Computed values

| Crystal | Space group | System | Functional | Remark | Result |
|---|---|---|---|---|---|
| CdPt5P | P4/mmm, no. 123 | r2SCAN-optimized geometry | DFT (PBEsol) | - | mean Fermi velocity 5.62 ×10⁵ m/s |
| GB diffusion of Cd in the Σ5 (310)[001] symmetric tilt GB of fcc Cu | - | - | RPBE | the same calculation in r2SCAN missed its lab check | migration barrier of the pair of substitutional Cd and a vacancy on Cu sites (along [1-30]) 1.31 eV; migration barrier of the Cd interstitial or interstitialcy (along [1-30]) 1.26 eV |
| Si | - | Pt–O complex (Pt_{Si}–O_{i}), charge +1, spin 1/2, about Cs symmetry, nucleus: Pt with 4 Si at 2.33 to 2.37 Å, part of the defect and with the most spin | r²SCAN on HSE06 geometries | transition-metal guests' couplings missed their lab check; probably depends on the cell's size; much of the isotropic part may be the PAW potential's error; the orbital term is left out, and may be large; in a test radical the isotropic part was over 25% off the all-electron value | isotropic ¹⁹⁵Pt hyperfine coupling a -357 MHz |
| GaN | P6_3mc, no. 186 | hydrogen on the nitrogen sublattice at a threading mixed dislocation with b = 1/3⟨11-23⟩, 1/3⟨11-23⟩(1-100) slip system, dislocation line along [0001], lowest-energy core configuration found, 1 defect per 10.4 Å of dislocation length | HSE06 on r²SCAN geometries | the same calculation in r2SCAN missed its lab check in Si; may not be converged with the cell's size; the clean core glided as it trapped holes | binding energy to the dislocation (positive if they attract, Fermi level 1 eV above the valence band) 3.05 eV; binding energy to the dislocation (positive if they attract, Fermi level 2.79 eV above the valence band) 4.42 eV |
| gaseous SiMe3(OPh) | - | name: trimethyl(phenoxy)silane | binary-encounter-Bethe (BEB) theory on Hartree-Fock orbitals with an ωB97M-V threshold | not checked against measurements | peak total electron-impact ionization cross section 24.9 Å²; electron energy at the peak of the ionization cross section 76 eV |
| Ta vacancy in a stack of amorphous HfO2 between TaN(001) electrodes | - | in the interfacial atomic layer of the electrode at interface 1, 5 N and 1 O nearest neighbours, areal density 8.0×10¹³ cm⁻² | DFT (PBEsol) | one site in one model; not checked against measurements | formation energy at the electrode's Fermi level (against bcc Ta) 0.66 eV |
| gas-phase reaction HfHCl3 → HfHCl2 + Cl | - | - | a collision-limit estimate on ωB97M-V//PBE0-D3(BJ) | not checked against measurements | log10 of an upper bound on the high-pressure rate constant in s⁻¹ (200 °C) -40.3; log10 of an upper bound on the high-pressure rate constant in s⁻¹ (300 °C) -30.2; log10 of an upper bound on the high-pressure rate constant in s⁻¹ (400 °C) -23.1 |
| O_i (intralayer) in free-standing monolayer 2H-WSe2 | - | - | rev-vdW-DF2 | such values missed their lab check | transition level above valence band (0/-1) 1.88 eV; transition level below conduction band (0/-1) -0.28 eV; transition level relative to the vacuum level (0/-1) -3.44 eV |